| Formula | Space group | Theory | Result |
|---|---|---|---|
| MnPaAsO6 | P-31c | HSE06 hybrid DFT | maximum absolute local magnetic moment on Mn (atomic-sphere integration) 4.36 μ_B |
| FeGa2SeS3 | P1 | r2SCAN shifted to the HSE06 gap | direct optical absorption onset E_onset at 1 μm⁻¹ 3.02 eV; calculated absorption threshold measured from the band-gap energy 0.23 eV; direct optical absorption onset E_onset at 10 μm⁻¹ 4.33 eV; α_direct at λ = 589 nm 0.00 per μm; ideal solar cell efficiency for a 0.5 μm thick absorber with direct absorption only 3.6 % |
| Sn2In6Ag | C2/m | r2SCAN meta-GGA | average net Bader charge per Ag atom -0.42 e; average net Bader charge per In atom 0.13 e; average net Bader charge per Sn atom -0.18 e |
| K3CdB5O10 | P21/c | r2SCAN shifted to the HSE06 gap | RI at 589 nm (17° from the c axis) 1.56; refractive index along the b axis at 589 nm 1.58; refractive index n at 48° from [100] (λ = 589 nm) 1.58 |
| AlRuZr | Pnma | r2SCAN meta-GGA | plasma energy 3.45 eV; r.m.s. Fermi speed 3.60 ×10⁵ m/s; resistivity–mean free path product (ρλ) 16.4 ×10⁻¹⁶ Ω m²; smallest principal plasma frequency 1.97 eV; max. plasma freq. 4.57 eV; resistivity scaling figure of merit ρλ for the best axis 9.94 ×10⁻¹⁶ Ω m² |
| AlCuPtMg | F-43m | r2SCAN meta-GGA | n(Pt 5d) per atom summed over filled states 9.3; platinum 5d band centre (filled states only, Fermi level at zero) -4.00 eV; n(Cu 3d) per atom summed over filled states 9.8; copper 3d band centre (filled states only, Fermi level at zero) -3.45 eV; n(Al 3p) per atom summed over filled states 2.8; aluminum 3p band centre (filled states only, Fermi level at zero) -3.88 eV |
| YFe2Si2B | P4/mmm | r2SCAN meta-GGA | n(Y 4d) per atom summed over filled states 2.3; yttrium 4d band centre (filled states only, Fermi level at zero) -3.38 eV; n(Fe 3d) per atom summed over filled states 6.9; iron 3d band centre (filled states only, Fermi level at zero) -2.82 eV; n(Si 3p) per atom summed over filled states 2.9; silicon 3p band centre (filled states only, Fermi level at zero) -4.08 eV |
| NiPSe | P213 | r2SCAN meta-GGA | n(Ni 3d) per atom summed over filled states 8.7; nickel 3d band centre (filled states only, Fermi level at zero) -2.80 eV; n(P 3p) per atom summed over filled states 3.4; phosphorus 3p band centre (filled states only, Fermi level at zero) -4.36 eV; n(Se 4p) per atom summed over filled states 4.3; selenium 4p band centre (filled states only, Fermi level at zero) -4.58 eV |